Simulation summary

crystal  space group  case  functional  remark  surface energy γ [J m⁻²]
Na3AlH6  P21/c  (11-3) surface  r2SCAN meta-GGA  perhaps lowered by a distortion  0.48
AcBi3S6  P2_1/m, #11  (001)-oriented surface  r²SCAN+rVV10  -  0.45
Bi5KS8  C2/m, #12  (100)-oriented surface  r2SCAN meta-GGA  -  0.21
H10Mg3Sr2  C2/m, #12  (31-2)-oriented surface  r2SCAN meta-GGA  -  0.60
ScInTe3  R3m  (10-17) surface  r2SCAN meta-GGA  -  0.38
In5Mg7  P4/mmm, #123  (113)-oriented surface  r2SCAN meta-GGA  -  0.52
IrOTi3  Cmcm, #63  (130)-oriented surface  r2SCAN meta-GGA  -  1.90
O4Y2  C2/m, #12  (201)-oriented surface  DFT (PBEsol)  -  1.00
tetragonal Ge3Nb5  -  (211)-oriented surface  r2SCAN meta-GGA  -  2.09
Ge3Ir2  R-3c, #167  (01-12)-oriented surface  r2SCAN meta-GGA  -  1.10
Ir2LaTi2  I4/mmm, #139  (105)-oriented surface  r2SCAN meta-GGA  -  1.72
Cs2HgSe4Sn  I-42m, #121  (101)-oriented surface  r2SCAN meta-GGA  -  0.24